Calculated properties

r2SCAN predicts that Hf on Si's site near the interface of monoclinic HfO2(001) on amorphous SiO2 (2.6 Å from interface 2 in a-SiO2, coordinated by 4 O) (remark: one site in one model; shallow levels aren't counted; includes a wider rearrangement of the stack; its depth differs with its charge) has a thermodynamically stable charge state at EF = E_VBM of monoclinic HfO2 of 2 e and a stable charge state at EF = E_CBM of monoclinic HfO2 of 0.00 e.